First-principles data

BEEF-vdW predicts that PdPtMg2 (Cmmm, no. 65) has an electronic density of states near the Fermi level (within about 0.4 eV) of 0.250 states/eV per atom.
EV93 predicts that the (101) surface of In2ZnPd3 (P4/mmm, no. 123) (12.0 Å film) has an electronic density of states near the Fermi level (within about 0.2 eV) of 0.378 states/eV per atom.
DFT (r2SCAN) predicts that Ga substituting for Hg (site 1 of 2) in MgHg2Zn2Te5 (R3m) (1 in 8) has a substitution energy of 0.37 eV.
SOGGA predicts that the (10-10) surface of Sn2Ga3NiY3 (P-62m, no. 189) (6.2 Å film) has a work function φ of 3.54 eV.
r2SCAN+D3(BJ) gives Ti3S4Te2 (C2/m, no. 12) a bulk modulus K of 29 GPa.
MACE-MPA-0 (machine-learned potential) predicts that the (001) surface of Pt2Co5 (C2/m, no. 12) (17.1 Å film) has a surface energy σ of 2.18 J/m2.
GAM predicts that Mo3TaS7Te (P3m1, no. 156) has an electronic density of states near the Fermi level (within about 0.4 eV) of 0.286 states/eV per atom.
hybrid DFT (HSE06) gives Cd on the Li site (Cd_{Li}) in ZnLiRbO2 (I-4m2, no. 119) (1 in 5) (remark: doubtful: it includes the strain energy of another functional's geometry) a substitution energy of 4.71 eV.